optPBE-vdW gives Sn₄SiCGe₄ [No. 1] ((001) biaxial strain, ε = +0.5%) an energy relative to the unstrained cell of 0.390 meV/atom and a mean in-plane stress, positive in tension of 0.563 GPa.

DFT (PBEsol) predicts that CrCu₂ZnN [No. 123] ((001) biaxial strain, ε = -4.5%) has an energy relative to the unstrained cell of 48.74 meV/atom and a mean in-plane stress, positive in tension of -17.09 GPa.

EAM (force field) gives ZrPt₄Au₄ [No. 139] (strained +0.75% in shear between [100] and [001]) an energy relative to the unstrained cell of 0.094 meV/atom and a shear stress of 0.248 GPa.

PET-OMAD-S (machine-learned potential) predicts that Mo₆SnPb [No. 200] ((001) biaxial strain, ε = +0.75%) has an energy relative to the unstrained cell of 2.616 meV/atom and a mean in-plane stress, positive in tension of 3.352 GPa.

DFT (r2SCAN) gives NaMg₂AlSeS₃ [No. 8] ((010) biaxial strain, ε = -1%) an energy relative to the unstrained cell of 0.733 meV/atom and a mean in-plane stress, positive in tension of -0.473 GPa.

DFT (PBEsol) predicts that InAl₃PAs₃ [No. 25] (under uniaxial strain of -0.8% in the [001] direction) has an energy relative to the unstrained cell of 0.302 meV/atom and a uniaxial stress, positive in tension of -0.503 GPa.

CHGNet 0.3.0 (machine-learned potential) predicts that MnFe₂Si [No. 225] ((001) biaxial strain, ε = +1%) has an energy relative to the unstrained cell of 0.504 meV/atom and a mean in-plane stress, positive in tension of 0.686 GPa.

DFT (r2SCAN) predicts that MgPd₅Al₄ [No. 123] ((100) biaxial strain, ε = -2%) (remark: doubtful) has an energy relative to the unstrained cell of 5.436 meV/atom.